Task: estimate the RPBE//rev-vdW-DF2 result for the reaction Ru(CO)4* → Ru(CO)3* + CO* on Ru/Si-terminated CsCl-type RuSi(110) precovered with 4.1 I per nm² (0.97 nm² surface supercell) (remark: the saddle has no imaginary mode on a rigid slab; the saddle is mainly another motion than the bond's breaking; the clean surface's value is doubtful).
Answer: change in transition-state energy from the clean surface, with both energies relative to the gas 1.72 eV

Task: estimate the HSE06 (partly with r2SCAN force constants) + T-matrix and Boltzmann transport result for Mg on the C site in 3C-SiC (q = +1, S = 1/2, Mg displaced into an interstitial-vacancy-like configuration, without electron-phonon scattering) (remark: the same calculation in r2SCAN missed its lab check on dopants that give free carriers; the defect's scattering is probably a little low; leaves out scattering by the defect's spin or reorientation; may not be converged in the phonon mesh; rough, as its electronic state depends on the k-points).
Answer: critical defect density nc for a 10% loss of lattice thermal conductivity (LTC) at 300 K 1.3e+18 per cm³ and critical defect density nc for a 50% loss of lattice thermal conductivity (LTC) at 300 K 2.4e+19 per cm³

Task: estimate the r2SCAN on r2SCAN+rVV10 geometries result for a Cl atom (in ClH2Si; bonded to Si, and to Zr of the surface) of the adsorbed product of the step O-H* + SiH2Cl2 → O-SiH2Cl* + HCl on hydroxyl-covered monoclinic ZrO2(-111) with a bridging OH density of 4.5 × 10¹⁴ cm⁻² (surface coverage 0.75 nm⁻²) (remark: the product may have lower forms).
Answer: Bader charge on Cl in the ground state -0.75 e, q_Bader(Cl) with the core hole (hole charge included) 0.00 e and increase in the adsorbate's Bader electron population with the core hole (an overestimate of the charge transfer) 0.23

Q: What does r2SCAN on HSE06 geometries give for the F-N pair (F_O–N_O) in theta-Al2O3 (charge +1, spin 1/2, on the O site with 3 Al at a mean 1.83 Å and the O site with 3 Al at a mean 1.79 Å, about C1 symmetry, nucleus: O with 3 Al at 1.73 to 1.90 Å, 2.84 Å from the atom with the most spin) (remark: in a test radical the isotropic part was over 25% off the all-electron value)?
A: The ¹⁷O A_iso is -7.03 MHz and the anisotropic ¹⁷O hyperfine coupling constant b (A∥ = a + 2b) is -5.08 MHz.

Task: estimate the r2SCAN on r2SCAN+rVV10 geometries result for a surface Si atom (bonded to 3 N, and to Cl of the adsorbate; 0.4 Å above the adsorbate-free surface's top heavy atom; Si-N 1.69 to 1.76 Å, Si-adsorbate Cl 2.04 Å; one of 2 alike) beside reacted ZrCl4 (split into Cl2Zr (on N and Si) and 2 × Cl (on Si)) on bare β-Si3N4(10-10) (coverage 0.76 per nm²) (remark: other products may be lower).
Answer: Bader charge on Si in the ground state 3.06 e and q_Bader(Si) with the core hole (hole charge included) 2.91 e

Task: estimate the r2SCAN-D4//ωB97X-D3(BJ) result for the gas-phase reaction Ru(C2H5)Cp(CO)2 + Si(OH)2(OSiH3)2 → Ru(OSi(OH)(OSiH3)2)Cp(CO)2 + C2H6 (second reactant: a molecular model of a geminal silanol; surface modeled: silica) (remark: not checked against measurements).
Answer: enthalpy of reaction at 298 K -22.8 kJ/mol

Task: estimate the r2SCAN molecular dynamics result for the recoil ejection of Cl from the surface of 2×1 reconstructed Si0.5Ge0.5(100) surface, each dimer atom bearing one H, with Cl substituted for H at a density of 3.3 per square nanometre (5.075 eV Cl recoil perpendicular to and away from the surface, outermost site, 1 Cl–Si surface bond, cell area 1.22 nm², 0 K, one run).
Answer: ΔE_pot at 10.13 fs 0.88 eV, ΔE_pot at 22.36 fs 2.03 eV, ΔE_pot at 35.56 fs 2.93 eV, ΔE_pot at 53.16 fs 3.77 eV and ΔE_pot at 77.36 fs 4.00 eV

Q: What does harmonic transition-state theory on RPBE//rev-vdW-DF2 give for the reaction Rh(acac)(CO)2* → Rh(CO)2* + acac* on Rh(111) precovered with 15.9 Zn per nm² (1.57 nm² cell, acac: acetylacetonate) (remark: the saddle is mainly another motion than the bond's breaking; may be too fast, as any rise to the separated fragments isn't counted; the reactant is unbound in this method, so this means little)?
A: The log10(k1/s⁻¹), forward step, T = 200 °C is 7.6, the log10(k1/s⁻¹), forward step, T = 300 °C is 8.6 and the log10(k1/s⁻¹), forward step, T = 400 °C is 9.3.

Q: What does LAK on r2SCAN geometries give for an O atom (bonded to 1 In and 2 Ga; 2.96 Å from the defect) at an O vacancy holding two H (charge 0; as two H on metals; the missing O was bonded to 2 In and 2 Ga; nearest metals Ga at 2.2 Å, In at 2.3 Å, In at 2.4 Å, Ga at 2.5 Å and In at 3.4 Å) in amorphous oxide with a metal composition of In:Ga:Zn = 2:3:1 (remark: such values missed their lab check; a learned potential made the glass)?
A: The ¹⁷O NMR quadrupolar coupling parameter C_Q is 5.43 MHz.

Q: What does DFT-LDA give for perovskite BaZrO3 with 1 Ge for Zr in 8 formula units (stress-free, space group C2/m, pseudocubic axes a ≤ b ≤ c, single domain at 0 K and fixed strain) (remark: not checked against measurements; its symmetry isn't settled)?
A: The relative permittivity εr in the c direction from the D–E chord between ±1 MV/cm is 45.3, the field-induced polarization at 1 MV/cm along the c axis is 3.92 μC/cm2 and the energy-storage density W at E = 1 MV/cm (E ∥ c) is 1.97 J/cm³.

Task: estimate the r2SCAN-D4//ωB97X-D3(BJ) result for the gas-phase dissociative ionization e⁻ + SnMe3(NMe2) → SnMe3 + NMe2⁺ (rearranged) + 2 e⁻ (remark: not checked against measurements).
Answer: thermochemical threshold at 0 K 8.41 eV

Q: What does HSE06 hybrid DFT give for a regular O atom (as a self-trapping site) near the interface of SiO2 on the polar faces of 4H-SiC (0.9 Å into the amorphous SiO2 from interface 1, the Si face, (0001), of 4H-SiC against SiO2, at a site bonded to 2 Si) (remark: one site in one model)?
A: The net spin polarization N↑ − N↓ in charge state 0 is 0.00 μB.